Ni(111) on RuB2(110) (ruthenium diboride structure) by r²SCAN+rVV10 → equilibrium interface separation d_eq 1.60 angstrom
Cu(001) deposited on AlF3(01−12) (rhombohedral trifluoride type) by r²SCAN+rVV10 → equilibrium interface separation d_eq 2.06 angstrom
Ni(001) deposited on YSi(111) (CrB type) by r²SCAN+rVV10 → equilibrium interface separation d_eq 1.54 angstrom
V(110) deposited on Al2O3(0001) (corundum structure) by r²SCAN+rVV10 → equilibrium interface separation d_eq 1.92 angstrom